Simulation summary

At the r²SCAN+U level, CaV₄O₉ (#85) (remark: the magnetic order is undecided) shows a net magnetization of 0.0 μB per atom. At the diffusion Monte Carlo on cohesion (with LDA's fixed nodes, against r²SCAN+rVV10) level, Sr₂OIF (#67) shows a ΔE_coh (DMC − DFT) of -0.15 eV per atom. At the r2SCAN level, UNb₂O₇ (#63) (remark: the magnetic order is undecided) shows a net magnetization of 0.2 μB per atom. According to r²SCAN+rVV10, TiClF₃ (#176) has an incompressibility of 25 GPa.